First-principles data

formula; space group; case; theory; remark; result
N at O's lattice site in an m-HfO2(010) stack between TiN(001) electrodes; -; 7.0 Å from the electrode's outer plane at interface 1, in the monoclinic HfO2, at a site bonded to 3 Hf, 9.4×10¹³ per cm²; LAK; "one site in one model; includes a wider rearrangement of the stack; not checked against measurements"; formation energy at the electrode's Fermi level (against N2 molecules and O2 molecules) 2.24 eV
P42/nmc tetragonal ZrO2, Y on 12.5% of cation sites, compensating O vacancies on 3.12% of O sites; -; clamped to the polar phase's (111) plane at 0% biaxial strain, in its own lowest orientation, one quasi-random Zr28Y4O62 cell; r2SCAN+rVV10; the tetragonal cell is distorted, and is tetragonal only on average; "mean Born effective charge of Y 3.97 e; mean Born effective charge of Zr 5.37 e; mean Born effective charge of O -2.68 e"
an extra Ru atom in hydrogenated amorphous silicon carbonitride (SiCN:H) with 39% H; -; charge +2, Fermi level at mid-gap, mean over cells' lowest sites; DD-PBE0 on r2SCAN geometries; "not checked against measurements; the glass is a bond-switching model; the glass settled further in some cells"; solution energy (against a free Ru atom) -1.33 eV
ligand substitution [Hf(OH)2(H2O)6]²⁺ + C6H6O2 ⇄ [Hf(C6H5O2)(OH)(H2O)5]²⁺ + 2 H2O in aqueous medium; -; ligand, in any protonation state: catecholate; LC-ωPBE-D3(BJ)/SMD//B3LYP-D4 with no outer waters; not checked against measurements, and ωB97M-V/SMD's mean absolute error on binding constants is 8.1 log units; log10 of the equilibrium constant at 25 °C 4.0
two-atom system of uncharged Sb and La in free space; -; lowest electronic state found; scalar-relativistic r2SCAN; -; "highest occupied orbital energy (2.4 Å apart) -3.53 eV; highest occupied orbital energy (2.6 Å apart) -3.79 eV"
loss of one H atom from adsorbed CH3NCH to the Cu(111) surface, leaving CH3NC* and H*; -; -; rev-vdW-DF2; not checked against measurements; reaction energy (each species adsorbed separately) 0.08 eV
Pt5P2; C2/c; -; rev-vdW-DF2; not checked against measurements; "harmonic free energy of formation at 200 °C (from solid Pt and black phosphorus) -0.373 eV/atom; harmonic free energy of formation at 300 °C (from solid Pt and black phosphorus) -0.372 eV/atom; harmonic free energy of formation at 400 °C (from solid Pt and black phosphorus) -0.371 eV/atom"
Se on S's site in free-standing monolayer GaS; -; -; rev-vdW-DF2; "a lower bound, as the guest's own compounds aren't counted; not checked against measurements"; "formation energy when neutral (Ga-rich, with Se from solid Se) -1.03 eV; formation energy when neutral (S-rich, with Se from solid Se) 0.25 eV"
Al2SiO5-covered GaN(0001); -; "Ga atom (bonded to 1 O at 1.90 Å and 3 N at 1.92 to 1.95 Å; 0.9 Å into the GaN from the interface at the Ga face (0001) of GaN) in a stack"; PBEsol ΔSCF on HSE06 geometries; "atoms' shifts narrowly missed their lab check; one small model of the interface"; "core-level Ga 2p binding-energy shift (relative to the mean line inside the GaN) 0.22 eV; initial-state part of the Ga 2p shift (relative to the mean line inside the GaN) -0.02 eV; final-state (screening) part of the Ga 2p shift (relative to the mean line inside the GaN) 0.24 eV"
Pca2_1 Hf0.5Zr0.5O2:Ge with 6.25% Ge on the cation sublattice and 1.56% uncompensated O vacancies on the O sublattice; -; stress-free, one quasi-random Hf15Zr15Ge2O63 cell; r2SCAN; not checked against measurements; "Hill bulk modulus 191 GPa; Hill shear modulus 98 GPa"
amorphous indium gallium zinc oxide with an atomic ratio of In:Ga:Zn = 2:2:1; -; "Ga atom (bonded to 5 O; to 4 O without the defect; 3.98 Å from the defect) at interstitial H (charge -1; as H on metal; nearest metals Zn at 1.6 Å, In at 2.0 Å, In at 3.3 Å, Ga at 3.4 Å and In at 3.6 Å)"; HSE06 on r2SCAN geometries; "such values missed their lab check; a learned potential made the glass; usually not the lowest form at this charge; includes a lasting rearrangement of the glass"; quadrupole coupling C_Q of ⁷¹Ga 8.5 MHz
gas-phase reaction [SnF4]2 → 2 SnF4; -; -; a collision-limit estimate on CCSD(T)//PBE0-D3(BJ); not checked against measurements; "log10 of an upper bound on the high-pressure rate constant in s⁻¹ (200 °C) 9.7; log10 of an upper bound on the high-pressure rate constant in s⁻¹ (300 °C) 11.1; log10 of an upper bound on the high-pressure rate constant in s⁻¹ (400 °C) 12.1"
polar orthorhombic (Pca2_1) Hf0.5Zr0.5O2, La on 3.12% of cation sites, Y on 3.12% of cation sites, compensating O vacancies on 1.56% of O sites; -; stress-free, one quasi-random Hf15Zr15LaYO63 cell; r2SCAN; not checked against measurements; mean optical permittivity 4.83
monoclinic HfO2; P21/c; interstitial N, net spin 0 μB at charge +1 and 1 μB at charge 0, in a metastable form at charge 0; HISS; "depends on the cell's size; the host also self-traps holes; such values missed their lab check"; vertical emission energy if radiative (hole capture at charge 0) 5.23 eV
adlayer of OH on Al-terminated γ-TiAl(110); -; 1.37 nm² cell; rev-vdW-DF2; -; "work function (0.7 per nm²) 4.16 eV; mean Bader charge per adsorbate (0.7 per nm²) -0.97 e; work function (2.2 per nm²) 3.93 eV; mean Bader charge per adsorbate (2.2 per nm²) -0.92 e; work function (8.8 per nm²) 3.22 eV; mean Bader charge per adsorbate (8.8 per nm²) -0.88 e"
amorphous InGaZnO4 of low density (5.53 g/cm³); -; "In atom (neighbours O at 2.09, 2.15, 2.16, 2.21, 2.24 and 2.42 Å; nearest metal Ga at 3.06 Å; 4.04 Å from the defect) at an O vacancy holding one H (charge 0; as H on metal; the missing O was bonded to 1 In and 2 Zn; nearest metals Zn at 1.3 Å, Zn at 2.1 Å, In at 2.1 Å, Ga at 3.1 Å and Zn at 3.7 Å)"; LAK on r2SCAN geometries; "a learned potential made the glass; it may ionize in a larger cell; this form is never the stable one in HSE06"; "net s spin on the atom (in its PAW sphere) 0.005 electrons; net p spin on the atom (in its PAW sphere) 0.001 electrons; net d spin on the atom (in its PAW sphere) 0.000 electrons"